Calculated properties

tetragonal ZnPt3V2 (space group P4/mmm, No. 123)
functional: r²SCAN
formation energy from the elements: -0.62 eV/atom

monoclinic In2BAlSb4 (space group Pm, No. 6)
functional: r²SCAN
formation energy from the elements: 0.08 eV/atom

monoclinic Zn2SiGeN4 (space group Pc, No. 7)
functional: GGA-PBEsol
formation energy from the elements: -0.60 eV/atom

monoclinic Co2SbAsS2 (space group P21, No. 4)
functional: PET-OMat-S+D3(BJ) (machine-learned potential)
formation energy from the elements: -0.52 eV/atom

hexagonal PdSrP (space group P-6m2, No. 187)
functional: mBEEF
formation energy from the elements: -1.08 eV/atom

Al5N2P2Sb (space group R3m)
functional: r²SCAN
formation energy from the elements: -0.51 eV/atom

orthorhombic PbSn2SiO8 (space group Cmmm, No. 65)
functional: r2SCAN+rVV10
formation energy from the elements: -1.89 eV/atom

rhombohedral Ge2S3 (space group R-3, No. 148)
functional: r²SCAN
remark: doubtful: it includes the strain energy of another functional's geometry
formation energy from the elements: -0.14 eV/atom

Mg2ZnSSeTe (space group C2)
functional: mBEEF
remark: doubtful: it includes the strain energy of another functional's geometry
formation energy from the elements: -1.12 eV/atom

monoclinic SnRaCl5F (space group Cm, No. 8)
functional: r2SCAN+SOC
formation energy from the elements: -2.06 eV/atom

tetragonal FeMnTe2 (space group P-4m2, No. 115)
functional: HSE
remark: doubtful: it includes the strain energy of another functional's geometry
formation energy from the elements: -0.09 eV/atom

CdNSe3 (space group R-3)
functional: r2SCAN+D4
remark: doubtful: it includes the strain energy of another functional's geometry
formation energy from the elements: 0.18 eV/atom